DFT results

With r2SCAN, we obtain for Ti$_{16}$Ge$_{7}$C$_{6}$ (P3m1, no. 156) (remark: the magnetic order is undecided) a magnetic moment of 0.00 μB/atom.